Computed values

Ge-H oxidation in Ge(SiH3)F2-H (SiGe model cluster) by CH3COOOH(aq), 3 further explicit waters, etchant at 1 mol/L, multistep oxidation by ωB97M-V/SMD//B3LYP-D4 (remark: this method missed its lab check; probably too high, as this functional overestimates saddles with a long O-O bond; ωB97M-V's barriers for Ge and SiGe are far above those from measured etch rates) → gas-phase electronic energy term in the Gibbs free energy barrier ΔG‡ at 25 °C 119.8 kJ/mol, solvation part of ΔG_act (continuum model, T = 25 °C) -40.8 kJ/mol, zero-point vibrational energy (ZPVE) contribution to the Gibbs energy of activation at 25 °C -1.3 kJ/mol, thermal enthalpy contribution to the Gibbs free energy of activation at 25 °C 0.5 kJ/mol, activation entropy term −TΔS‡ at 25 °C 53.2 kJ/mol
Ge-Si bond breaking by HF(aq) in SiGe modeled as a GeF3-SiH3 cluster, 3 further explicit waters, etchant at 1 mol/L, associative path by ωB97M-V/SMD//B3LYP-D4 (remark: this method missed its lab check; ωB97M-V's barriers for Ge and SiGe are far above those from measured etch rates) → gas-phase electronic energy term in the Gibbs free energy barrier ΔG‡ at 25 °C 214.2 kJ/mol, solvation part of ΔG_act (continuum model, T = 25 °C) -90.4 kJ/mol, zero-point vibrational energy (ZPVE) contribution to the Gibbs energy of activation at 25 °C 1.4 kJ/mol, thermal enthalpy contribution to the Gibbs free energy of activation at 25 °C -1.8 kJ/mol, activation entropy term −TΔS‡ at 25 °C 57.2 kJ/mol
hydrolysis of the Ti–O bond in the TiO2 cluster model Ti(OH)2F-OTi(OH)3 by H2O in aqueous solution, 3 further explicit waters, in pure water, hydrolysis by ωB97M-V/SMD//B3LYP-D4 (remark: this method missed its lab check; the metal has fewer neighbors than in many solids, so may react far more easily than its film; the metal may hold too few waters; ωB97M-V's barriers on metals are below measured ones; forms with a further bridge, which can be much lower, were left out) → gas-phase electronic energy term in the Gibbs free energy barrier ΔG‡ at 25 °C 55.2 kJ/mol, solvation part of ΔG_act (continuum model, T = 25 °C) -10.1 kJ/mol, zero-point vibrational energy (ZPVE) contribution to the Gibbs energy of activation at 25 °C -4.3 kJ/mol, thermal enthalpy contribution to the Gibbs free energy of activation at 25 °C -1.8 kJ/mol, activation entropy term −TΔS‡ at 25 °C 2.8 kJ/mol
aqueous cleavage of the Sn-O bond of Sn(OH)3-OIn(OH)2(H2O) (a cluster model of an oxide of In, Ga, Zn or Sn, such as IGZO or ITO) by HF with H3O⁺, 3 further explicit waters, etchant at 1 mol/L, its parts already together, a path on which the metal first binds the new group by ωB97M-V/SMD//B3LYP-D4 (remark: this method missed its lab check; the metal has fewer neighbors than in many solids, so may react far more easily than its film; the metal may hold too few waters; ωB97M-V's barriers on metals are below measured ones; forms with a further bridge, which can be much lower, were left out) → gas-phase electronic energy term in the Gibbs free energy barrier ΔG‡ at 25 °C 72.1 kJ/mol, solvation part of ΔG_act (continuum model, T = 25 °C) -15.4 kJ/mol, zero-point vibrational energy (ZPVE) contribution to the Gibbs energy of activation at 25 °C 0.5 kJ/mol, thermal enthalpy contribution to the Gibbs free energy of activation at 25 °C 0.6 kJ/mol, activation entropy term −TΔS‡ at 25 °C -3.6 kJ/mol
the aqueous cleavage of the Si-O bond of Si(OH)3-OAl(OH)2(H2O) (a cluster model of a silicate of Al) by H3PO4, 3 further explicit waters, etchant at 1 mol/L, associative path by ωB97M-V/SMD//B3LYP-D4 (remark: this method missed its lab check; the metal has fewer neighbors than in many solids, so may react far more easily than its film; the metal may hold too few waters; forms with a further bridge, which can be much lower, were left out) → gas-phase electronic energy term in the Gibbs free energy barrier ΔG‡ at 25 °C 82.9 kJ/mol, solvation part of ΔG_act (continuum model, T = 25 °C) -7.0 kJ/mol, zero-point vibrational energy (ZPVE) contribution to the Gibbs energy of activation at 25 °C -16.7 kJ/mol, thermal enthalpy contribution to the Gibbs free energy of activation at 25 °C 0.9 kJ/mol, activation entropy term −TΔS‡ at 25 °C -2.1 kJ/mol
the aqueous cleavage of the Si-O bond of Si(CH3)(OH)2-OSi(OH)3 (a cluster model of a low-k organosilicate) by F⁻, 3 further explicit waters, etchant at 1 mol/L, associative path by ωB97M-V/SMD//B3LYP-D4 (remark: this method missed its lab check) → gas-phase electronic energy term in the Gibbs free energy barrier ΔG‡ at 25 °C -94.6 kJ/mol, solvation part of ΔG_act (continuum model, T = 25 °C) 69.6 kJ/mol, zero-point vibrational energy (ZPVE) contribution to the Gibbs energy of activation at 25 °C 19.2 kJ/mol, thermal enthalpy contribution to the Gibbs free energy of activation at 25 °C -6.6 kJ/mol, activation entropy term −TΔS‡ at 25 °C 72.1 kJ/mol
aqueous cleavage of the Si-N bond of Si(NH2)3-N(SiH3)2 (a cluster model of silicon nitride) by HO2⁻ (keeping its O-O bond), 3 further explicit waters, etchant at 1 mol/L, associative path by ωB97M-V/SMD//B3LYP-D4 (remark: this method missed its lab check; ωB97M-V's Si-N barriers are far below those from measured etch rates) → gas-phase electronic energy term in the Gibbs free energy barrier ΔG‡ at 25 °C -69.2 kJ/mol, solvation part of ΔG_act (continuum model, T = 25 °C) 68.6 kJ/mol, zero-point vibrational energy (ZPVE) contribution to the Gibbs energy of activation at 25 °C 15.2 kJ/mol, thermal enthalpy contribution to the Gibbs free energy of activation at 25 °C -4.7 kJ/mol, activation entropy term −TΔS‡ at 25 °C 63.0 kJ/mol
Al–O bond cleavage in AlF2(H2O)-OAl(OH)2(H2O) (a cluster model of Al2O3) by HF together with H3O⁺ in aqueous solution, 3 further explicit waters, etchant at 1 mol/L, its parts already together, a path on which the metal first binds the new group by ωB97M-V/SMD//B3LYP-D4 (remark: this method missed its lab check; the metal has fewer neighbors than in many solids, so may react far more easily than its film; the metal may hold too few waters; ωB97M-V's barriers on metals are below measured ones; forms with a further bridge, which can be much lower, were left out) → gas-phase electronic energy term in the Gibbs free energy barrier ΔG‡ at 25 °C 83.8 kJ/mol, solvation part of ΔG_act (continuum model, T = 25 °C) -57.4 kJ/mol, zero-point vibrational energy (ZPVE) contribution to the Gibbs energy of activation at 25 °C 6.3 kJ/mol, thermal enthalpy contribution to the Gibbs free energy of activation at 25 °C -3.6 kJ/mol, activation entropy term −TΔS‡ at 25 °C 8.4 kJ/mol
Mo-O scission by HO2⁻(aq) (no O-O scission in the anion, MoO3 modeled as the cluster MoO2(OH)-OMoO2OH), 3 further explicit waters, etchant at 1 mol/L, a path on which the metal first binds the new group by ωB97M-V/SMD//B3LYP-D4 (remark: this method missed its lab check; the vibrations don't confirm a saddle; the metal has fewer neighbors than in many solids, so may react far more easily than its film; the metal may hold too few waters; ωB97M-V's barriers on metals are below measured ones; forms with a further bridge, which can be much lower, were left out) → gas-phase electronic energy term in the Gibbs free energy barrier ΔG‡ at 25 °C 81.6 kJ/mol, solvation part of ΔG_act (continuum model, T = 25 °C) -21.6 kJ/mol, zero-point vibrational energy (ZPVE) contribution to the Gibbs energy of activation at 25 °C -10.3 kJ/mol, thermal enthalpy contribution to the Gibbs free energy of activation at 25 °C -0.1 kJ/mol, activation entropy term −TΔS‡ at 25 °C 0.2 kJ/mol
cleavage of the Si–Si bond in the Si cluster model Si(SiH3)2F-SiH3 by aqueous HF2⁻, 3 further explicit waters, etchant at 1 mol/L, associative path by ωB97M-V/SMD//B3LYP-D4 (remark: this method missed its lab check; B3LYP-D4 and ωB97M-V disagree, so the saddle may be misplaced) → gas-phase electronic energy term in the Gibbs free energy barrier ΔG‡ at 25 °C -43.8 kJ/mol, solvation part of ΔG_act (continuum model, T = 25 °C) 57.4 kJ/mol, zero-point vibrational energy (ZPVE) contribution to the Gibbs energy of activation at 25 °C 2.5 kJ/mol, thermal enthalpy contribution to the Gibbs free energy of activation at 25 °C -1.1 kJ/mol, activation entropy term −TΔS‡ at 25 °C 57.9 kJ/mol
Si-H bond cleavage in Si(GeH3)3-H (SiGe cluster model) by aqueous HF, 3 further explicit waters, etchant at 1 mol/L, associative path by ωB97M-V/SMD//B3LYP-D4 (remark: this method missed its lab check) → gas-phase electronic energy term in the Gibbs free energy barrier ΔG‡ at 25 °C 83.3 kJ/mol, solvation part of ΔG_act (continuum model, T = 25 °C) -30.3 kJ/mol, zero-point vibrational energy (ZPVE) contribution to the Gibbs energy of activation at 25 °C -10.4 kJ/mol, thermal enthalpy contribution to the Gibbs free energy of activation at 25 °C 4.5 kJ/mol, activation entropy term −TΔS‡ at 25 °C 39.9 kJ/mol
the aqueous cleavage of the Si-N bond of Si(NH2)2F-NH2 (a cluster model of silicon nitride) by F⁻, 3 further explicit waters, etchant at 1 mol/L, associative path by ωB97M-V/SMD//B3LYP-D4 (remark: this method missed its lab check; ωB97M-V's Si-N barriers are far below those from measured etch rates) → gas-phase electronic energy term in the Gibbs free energy barrier ΔG‡ at 25 °C 59.4 kJ/mol, solvation part of ΔG_act (continuum model, T = 25 °C) 15.8 kJ/mol, zero-point vibrational energy (ZPVE) contribution to the Gibbs energy of activation at 25 °C -1.4 kJ/mol, thermal enthalpy contribution to the Gibbs free energy of activation at 25 °C -2.7 kJ/mol, activation entropy term −TΔS‡ at 25 °C 9.6 kJ/mol
the aqueous cleavage of the Si-O bond of SiF3-OH by water, 3 further explicit waters, in pure water, associative path by ωB97M-V/SMD//B3LYP-D4 (remark: this method missed its lab check) → gas-phase electronic energy term in the Gibbs free energy barrier ΔG‡ at 25 °C -21.8 kJ/mol, solvation part of ΔG_act (continuum model, T = 25 °C) -8.5 kJ/mol, zero-point vibrational energy (ZPVE) contribution to the Gibbs energy of activation at 25 °C 8.0 kJ/mol, thermal enthalpy contribution to the Gibbs free energy of activation at 25 °C -0.9 kJ/mol, activation entropy term −TΔS‡ at 25 °C 43.7 kJ/mol
aqueous cleavage of the In-O bond of In(OH)2(H2O)-OGa(OH)2(H2O) (a cluster model of an oxide of In, Ga, Zn or Sn, such as IGZO or ITO) by F⁻, 3 further explicit waters, etchant at 1 mol/L, a path on which the metal first binds the new group by ωB97M-V/SMD//B3LYP-D4 (remark: this method missed its lab check; the metal has fewer neighbors than in many solids, so may react far more easily than its film; the metal may hold too few waters; ωB97M-V's barriers on metals are below measured ones; forms with a further bridge, which can be much lower, were left out) → gas-phase electronic energy term in the Gibbs free energy barrier ΔG‡ at 25 °C -15.1 kJ/mol, solvation part of ΔG_act (continuum model, T = 25 °C) 42.6 kJ/mol, zero-point vibrational energy (ZPVE) contribution to the Gibbs energy of activation at 25 °C 0.7 kJ/mol, thermal enthalpy contribution to the Gibbs free energy of activation at 25 °C -2.4 kJ/mol, activation entropy term −TΔS‡ at 25 °C 4.1 kJ/mol
HF-induced Si–O bond scission in Si(CH3)2(OH)–OH (low-k OSG cluster model) in water, 3 further explicit waters, etchant at 1 mol/L, associative path by ωB97M-V/SMD//B3LYP-D4 (remark: this method missed its lab check) → gas-phase electronic energy term in the Gibbs free energy barrier ΔG‡ at 25 °C 65.1 kJ/mol, solvation part of ΔG_act (continuum model, T = 25 °C) -31.4 kJ/mol, zero-point vibrational energy (ZPVE) contribution to the Gibbs energy of activation at 25 °C 2.6 kJ/mol, thermal enthalpy contribution to the Gibbs free energy of activation at 25 °C -1.8 kJ/mol, activation entropy term −TΔS‡ at 25 °C 52.5 kJ/mol
aqueous cleavage of the Si-O bond of Si(OH)3-OPO(OH)2 (a cluster model of phosphosilicate glass) by F⁻, 3 further explicit waters, etchant at 1 mol/L, associative path by ωB97M-V/SMD//B3LYP-D4 (remark: this method missed its lab check) → gas-phase electronic energy term in the Gibbs free energy barrier ΔG‡ at 25 °C -29.8 kJ/mol, solvation part of ΔG_act (continuum model, T = 25 °C) 54.4 kJ/mol, zero-point vibrational energy (ZPVE) contribution to the Gibbs energy of activation at 25 °C 2.0 kJ/mol, thermal enthalpy contribution to the Gibbs free energy of activation at 25 °C -1.3 kJ/mol, activation entropy term −TΔS‡ at 25 °C 3.2 kJ/mol
the aqueous cleavage of the Zn-O bond of Zn(OH)(H2O)2-OZn(OH)(H2O)2 (a cluster model of an oxide of In, Ga, Zn or Sn, such as IGZO or ITO) by HF, 3 further explicit waters, etchant at 1 mol/L, a path on which the metal first binds the new group by ωB97M-V/SMD//B3LYP-D4 (remark: this method missed its lab check; the metal has fewer neighbors than in many solids, so may react far more easily than its film; the metal may hold too few waters; ωB97M-V's barriers on metals are below measured ones; forms with a further bridge, which can be much lower, were left out) → gas-phase electronic energy term in the Gibbs free energy barrier ΔG‡ at 25 °C 40.6 kJ/mol, solvation part of ΔG_act (continuum model, T = 25 °C) -6.8 kJ/mol, zero-point vibrational energy (ZPVE) contribution to the Gibbs energy of activation at 25 °C -3.9 kJ/mol, thermal enthalpy contribution to the Gibbs free energy of activation at 25 °C -0.6 kJ/mol, activation entropy term −TΔS‡ at 25 °C 1.6 kJ/mol
Sn-O bond breaking by HBr(aq) in SnO2 modeled as a Sn(OH)3-OSn(OH)3 cluster, 3 further explicit waters, etchant at 1 mol/L, its parts already together, a path on which the metal first binds the new group by ωB97M-V/SMD//B3LYP-D4 (remark: this method missed its lab check; the metal has fewer neighbors than in many solids, so may react far more easily than its film; the metal may hold too few waters; ωB97M-V's barriers on metals are below measured ones; forms with a further bridge, which can be much lower, were left out) → gas-phase electronic energy term in the Gibbs free energy barrier ΔG‡ at 25 °C 47.8 kJ/mol, solvation part of ΔG_act (continuum model, T = 25 °C) -5.4 kJ/mol, zero-point vibrational energy (ZPVE) contribution to the Gibbs energy of activation at 25 °C 2.2 kJ/mol, thermal enthalpy contribution to the Gibbs free energy of activation at 25 °C -3.1 kJ/mol, activation entropy term −TΔS‡ at 25 °C 7.5 kJ/mol
Si-Ge bond oxidation in an aqueous medium with HO2⁻ as the oxidant (SiGe represented by a SiHF2-GeH3 cluster), 3 further explicit waters, etchant at 1 mol/L, multistep oxidation by ωB97M-V/SMD//B3LYP-D4 (remark: this method missed its lab check; ωB97M-V's barriers for Ge and SiGe are far above those from measured etch rates) → gas-phase electronic energy term in the Gibbs free energy barrier ΔG‡ at 25 °C 43.5 kJ/mol, solvation part of ΔG_act (continuum model, T = 25 °C) -0.7 kJ/mol, zero-point vibrational energy (ZPVE) contribution to the Gibbs energy of activation at 25 °C -5.9 kJ/mol, thermal enthalpy contribution to the Gibbs free energy of activation at 25 °C -0.2 kJ/mol, activation entropy term −TΔS‡ at 25 °C 2.1 kJ/mol
aqueous cleavage of the Si-F bond of Si(OSiH3)(OH)2-F (a cluster model of fluorinated SiO2) by OH⁻, 3 further explicit waters, etchant at 1 mol/L, associative path by ωB97M-V/SMD//B3LYP-D4 (remark: this method missed its lab check) → gas-phase electronic energy term in the Gibbs free energy barrier ΔG‡ at 25 °C 68.1 kJ/mol, solvation part of ΔG_act (continuum model, T = 25 °C) -17.0 kJ/mol, zero-point vibrational energy (ZPVE) contribution to the Gibbs energy of activation at 25 °C -5.8 kJ/mol, thermal enthalpy contribution to the Gibbs free energy of activation at 25 °C -4.2 kJ/mol, activation entropy term −TΔS‡ at 25 °C 9.0 kJ/mol
Ge-H cleavage reaction between the OH⁻ anion and SiGe in aqueous media (cluster model: Ge(SiH3)2(OH)-H), 3 further explicit waters, etchant at 1 mol/L, associative path by ωB97M-V/SMD//B3LYP-D4 (remark: this method missed its lab check; rough, as its top isn't a saddle; ωB97M-V's barriers for Ge and SiGe are far above those from measured etch rates) → gas-phase electronic energy term in the Gibbs free energy barrier ΔG‡ at 25 °C -5.6 kJ/mol, solvation part of ΔG_act (continuum model, T = 25 °C) 39.2 kJ/mol, zero-point vibrational energy (ZPVE) contribution to the Gibbs energy of activation at 25 °C 5.2 kJ/mol, thermal enthalpy contribution to the Gibbs free energy of activation at 25 °C -3.4 kJ/mol, activation entropy term −TΔS‡ at 25 °C 61.7 kJ/mol
aqueous cleavage of the Si-O bond of Si(OH)3-OH by acetic acid, 3 further explicit waters, etchant at 1 mol/L, associative path by ωB97M-V/SMD//B3LYP-D4 (remark: this method missed its lab check) → gas-phase electronic energy term in the Gibbs free energy barrier ΔG‡ at 25 °C -22.8 kJ/mol, solvation part of ΔG_act (continuum model, T = 25 °C) 32.7 kJ/mol, zero-point vibrational energy (ZPVE) contribution to the Gibbs energy of activation at 25 °C 3.9 kJ/mol, thermal enthalpy contribution to the Gibbs free energy of activation at 25 °C -3.7 kJ/mol, activation entropy term −TΔS‡ at 25 °C 58.7 kJ/mol
cleavage of the B–O bond of [B(OH)F2-OSiH3]⁻ (a cluster model for borosilicate glass) by HF2⁻ in water, 3 further explicit waters, etchant at 1 mol/L, dissociative path by ωB97M-V/SMD//B3LYP-D4 (remark: this method missed its lab check; continuum solvation is poor at so high a charge; rough, as its top isn't a saddle) → gas-phase electronic energy term in the Gibbs free energy barrier ΔG‡ at 25 °C 257.5 kJ/mol, solvation part of ΔG_act (continuum model, T = 25 °C) -215.5 kJ/mol, zero-point vibrational energy (ZPVE) contribution to the Gibbs energy of activation at 25 °C 2.6 kJ/mol, thermal enthalpy contribution to the Gibbs free energy of activation at 25 °C 5.6 kJ/mol, activation entropy term −TΔS‡ at 25 °C 36.2 kJ/mol
Ge-Te bond breaking by H3PO4(aq) in GeTe modeled as a GeH2(OH)-TeGeH3 cluster, 3 further explicit waters, etchant at 1 mol/L, direct path with no adduct by ωB97M-V/SMD//B3LYP-D4 (remark: this method missed its lab check; the vibrations don't confirm a saddle) → gas-phase electronic energy term in the Gibbs free energy barrier ΔG‡ at 25 °C -64.2 kJ/mol, solvation part of ΔG_act (continuum model, T = 25 °C) 63.9 kJ/mol, zero-point vibrational energy (ZPVE) contribution to the Gibbs energy of activation at 25 °C 11.5 kJ/mol, thermal enthalpy contribution to the Gibbs free energy of activation at 25 °C -5.2 kJ/mol, activation entropy term −TΔS‡ at 25 °C 67.5 kJ/mol